DFT results

Within SCAN0, Hg2ZnCdSe3Te (space group Cm) (remark: doubtful: it includes the strain energy of another functional's geometry) is found to have an alloy formation enthalpy from the R3m parent compounds CdHg3Se3Te and CdZn3Se3Te of -1.691 meV/atom.